DFT results

* monoclinic BaO₈TeV₂ (P2₁/c, No. 14): DFT-r2SCAN calculated band gap 2.85 eV